Computed values

## undercoordinated Si site (one dangling bond, three bonds to C) occupied by Al instead of Si near the interface of SiO₂ on {0001}-oriented 4H-SiC, at a depth of 0.8 Å in 4H-SiC, measured from interface 1 between its Si face (0001) and SiO₂
DFT-HSE06 results
remark: one site in one model
net spin moment (charge state 0): 0.00 μB
length of the Al atom's shortest bond, to C (charge state 0): 1.927 Å
intrinsic atomic orbital (IAO) charge of the Al atom (charge state 0): 0.95 e